First-principles data

Task: estimate the HISS result for a •N≡Ga3 dangling bond with an added F, near the interface of Si3N4 on polar-face GaN (1.1 Å from the Si3N4/N-face GaN(000-1) interface (interface 2), on the GaN side) (remark: one site in one model; a lower structure may be missing; the passivant doesn't stay bonded at the defect; the defect moves or rebonds away from this site; its depth differs with its charge; the same calculation in HSE06 missed its lab check).
Answer: E(-1/-2) − EV, with EV of GaN 2.17 eV

Task: estimate the r2SCAN result for a Ga dangling bond (backed by three N) with Si in place of the Ga near the interface of HfO2 on GaN(0001) (0.7 Å from the HfO2/Ga-face GaN(0001) interface (interface 1), on the GaN side) (remark: one site in one model; the same calculation in HSE06 missed its lab check).
Answer: E(+2/+1) − EV, with EV of GaN 1.32 eV and E(+1/0) − EV, with EV of GaN 2.14 eV

Task: estimate the TASK result for N on O's site near the interface of SiO2 on the polar faces of GaN (5.8 Å into the amorphous SiO2 from interface 1, the Ga face, (0001), of GaN against SiO2, at a site bonded to 2 Si) (remark: one site in one model; the same calculation in HSE06 missed its lab check).
Answer: E(+1/0) − EV, with EV of GaN 0.08 eV and E(0/-1) − EV, with EV of GaN 2.15 eV

Q: What does TASK give for O on N's site with added H near the interface of Al2SiO5 on GaN(0001) (4.1 Å from the Al2SiO5/Ga-face GaN(0001) interface (interface 1), on the GaN side) (remark: one site in one model; a metastable level in HSE06; its depth differs with its charge; the same calculation in HSE06 missed its lab check)?
A: The E(+2/+1) − EV, with EV of GaN is 3.10 eV.

Task: estimate the HSE06 result for an O vacancy with 2 N in place of 2 O beside it near the interface of Al2O3 on GaN(0001) (interface 1, GaN (0001) (Ga face)/amorphous Al2O3, d = 0.8 Å into the Al2O3) (remark: one site in one model; one charge is only metastable; the defect moves or rebonds away from this site; includes a wider rearrangement of the stack; its depth differs with its charge; this method missed its lab check).
Answer: E(0/-1) − EV, with EV of GaN 5.43 eV

Q: What does TASK give for a Ga vacancy near the interface of pseudomorphic Al0.25Ga0.75N on GaN(0001) (3.6 Å into the GaN from interface 1, the Ga face, (0001), of GaN against Al0.25Ga0.75N, at a site bonded to 4 N) (remark: one site in one model; the same calculation in HSE06 missed its lab check)?
A: The E(0/-1) − EV, with EV of GaN is 0.89 eV, the E(-1/-2) − EV, with EV of GaN is 1.31 eV and the E(-2/-3) − EV, with EV of GaN is 1.73 eV.